AlGaScN3 (P3m1), neutral Ga-on-Sc antisite defect, simulation box of 24 atoms
functional: GGA-PBE
mean outward shift of the defect site's first shell of neighbours: -0.029 Å
largest shift of a host atom: 0.048 Å

ZnHgSTe (P3m1), neutral Hg vacancy, 36-atom cell
functional: r²SCAN
mean outward shift of the defect site's first shell of neighbours: -0.137 Å
largest shift of a host atom: 0.253 Å

cubic strontium titanium trioxide (Pm-3m), neutral Ti monovacancy, simulation box of 35 atoms
functional: r²SCAN
mean outward shift of the defect site's first shell of neighbours: 0.164 Å
largest shift of a host atom: 0.294 Å

Zr2N2O (P21/m), neutral O monovacancy, simulation box of 40 atoms
functional: GGA-PBE
mean outward shift of the defect site's first shell of neighbours: -0.059 Å
largest shift of a host atom: 0.502 Å

NiCoHfSi2 (C2/m), neutral Co-on-Hf antisite defect, simulation box of 30 atoms
functional: GGA-PBEsol
mean outward shift of the defect site's first shell of neighbours: -0.002 Å
largest shift of a host atom: 0.065 Å

Zr3HfCN3 (R3m), neutral Zr-on-Hf antisite defect, simulation box of 32 atoms
functional: GGA-PBEsol
mean outward shift of the defect site's first shell of neighbours: 0.034 Å
largest shift of a host atom: 0.038 Å

ordered Hf0.5Zr0.5O2 (P21/m), neutral O monovacancy (site 1 of 4), simulation box of 24 atoms
functional: GGA-PBEsol
mean outward shift of the defect site's first shell of neighbours: -0.061 Å
largest shift of a host atom: 0.148 Å

ordered ZnS0.6Se0.4 (Cm), neutral S monovacancy (site 3 of 3), simulation box of 30 atoms
functional: GGA-PBEsol
mean outward shift of the defect site's first shell of neighbours: -0.239 Å
largest shift of a host atom: 0.676 Å